First-principles data

## Ru(Me-amd)2(CO)2 adsorbed on Ru(10-15) precovered with 5.9 CO per nm², 1.69 nm² cell, Me-amd: N,N'-dimethylacetamidinate
RPBE//rev-vdW-DF2 results
remark: the same calculation in rev-vdW-DF2 missed its lab check on clean surfaces
adsorption energy ΔE_ads (exothermic negative): 0.66 eV

## EtOH adsorbed on amorphous HfO2 with 6.7 OH per nm², adsorbed as the whole molecule, 0.84 per square nanometre
r2SCAN+rVV10 results
remark: not checked against measurements; one small patch, and a learned potential made the glass
adsorbate binding energy E_b (more negative = stronger binding): -1.13 eV

## ZrCl4/α-quartz SiO2(0001), geminal silanol density 9.7 nm⁻², adsorbed as the whole molecule, 0.70 per square nanometre
RPA@PBEsol//r2SCAN+rVV10 results
remark: not checked against measurements
adsorbate binding energy E_b (more negative = stronger binding): -0.95 eV

## C2H6 adsorbed on Si(111), with one H on each top Si atom, coverage 0.87 per nm², intact
r2SCAN+rVV10 results
remark: not checked against measurements
adsorbate binding energy E_b (more negative = stronger binding): -0.14 eV

## NH3/a-Al2O3 (7.2 F nm⁻²), adsorbed as the whole molecule, 0.90 per square nanometre
RPBE-D3//r2SCAN+rVV10 results
remark: not checked against measurements; one small patch, and a learned potential made the glass; the surface is metastable, as it has a lower form; a bond of the surface opens
adsorbate binding energy E_b (more negative = stronger binding): -1.65 eV

## EtNH2 adsorbed on a free monolayer of MoS2, coverage 0.72 per nm², intact
rev-vdW-DF2//r2SCAN+rVV10 results
remark: not checked against measurements
adsorbate binding energy E_b (more negative = stronger binding): -0.32 eV

## MoI4(ads) on Si-terminated MoSi2(112), tetragonal phase
r2SCAN+rVV10//rev-vdW-DF2 results
remark: the same calculation in rev-vdW-DF2 missed its lab check; some starts fell apart, so it may be short-lived
adsorption energy ΔE_ads (exothermic negative): -3.49 eV
formation energy relative to Mo(s), HI(g) and H2(g): -4.84 eV

## HCl on the AlN(0001) surface with 3/4 ML NH2 and 1/4 ML NH3 on the top Al atoms, adsorbed as the whole molecule, 1.00 per square nanometre
rev-vdW-DF2//r2SCAN+rVV10 results
remark: not checked against measurements; the slab has an unscreened polarization field; at best metastable, as a reacted form is lower in r2SCAN+rVV10
adsorbate binding energy E_b (more negative = stronger binding): -0.14 eV

## Ru(EtCp)2 adsorbed on β-Si3N4(0001) with 6.0 NH2 and 6.0 NH per nm², adsorbed as the whole molecule, 0.67 per square nanometre
HSE06-D3//r2SCAN+rVV10 results
remark: not checked against measurements
adsorbate binding energy E_b (more negative = stronger binding): -0.88 eV

## adsorbed CH3 on Ir(211)
RPBE//rev-vdW-DF2 results
remark: the same calculation in rev-vdW-DF2 missed its lab check
adsorption energy ΔE_ads (exothermic negative): -2.18 eV
formation energy referenced to gas-phase CH4 and H2: 0.19 eV

## adsorbed SiH3F on Mo(110)
rev-vdW-DF2 results
remark: this method missed its lab check
adsorption energy ΔE_ads (exothermic negative): -2.49 eV
reaction energy to form it from the gases HF, SiH4 and H2: -3.59 eV